Simulation summary

Experimentally, unstrained Ge2In2O7 (C2/m) has a band gap of 4.43 eV. At the HSE level, pyrochlore Ge$_2$In$_2$O$_7$ (-0.75% equibiaxial strain in (111)) shows a calculated band gap of 3.2 eV. According to HISS, SeSnTeZn in Amm2, no. 38 has a calculated band gap of 0.0 eV. According to SOGGA, TlPtBiO6 in P312 (+1.6% biaxial strain in the (10-10) plane, other dimensions held) has a calculated band gap of 0.0 eV. In the lab, O3SrTi (perovskite) shows a band gap of 3.2 eV (indirect, approximate). According to DD-r2SCANH, O$_3$SrTi in Amm2, no. 38 has a calculated band gap of 3.7 eV. According to BLYP, MoZn$_{12}$ in Im-3, no. 204 has a calculated band gap of 0.0 eV. According to GGA-PBEsol, Pd5SnPb in P4/mmm (-1% uniaxial strain along [001]) has a calculated band gap of 0.0 eV. According to rev-vdW-DF2, As$_4$S$_3$Se$_2$ in C2/c, no. 15 has a calculated band gap of 0.6 eV. At the ωB97X level, Cu$_2$GeS$_3$TeZn in P1, no. 1 (at p = 6 GPa) shows a calculated band gap of 5.7 eV. According to r²SCAN, Ga$_2$N$_7$Sc$_3$Y$_2$ in R3m, no. 160 (ε$_{biax}$ = +2.4% in the (0001) plane, all other strains zero) has a calculated band gap of 0.8 eV. At the HSE level, Lu$_2$O$_7$Pt$_2$ in Fd-3m, no. 227 (-2.4% equibiaxial strain in (111)) shows a calculated band gap of 3.3 eV. According to rSCAN, TiSn3S6Te2 in P3m1 has a calculated band gap of 0.0 eV. When unstrained NTa (ε, hexagonal, P-62m) is measured, the band gap is 0 eV (a metal, no gap). According to HSE, NTa in P-62m, no. 189 (+3% axial strain in the [1-100] direction) has a calculated band gap of 0.0 eV.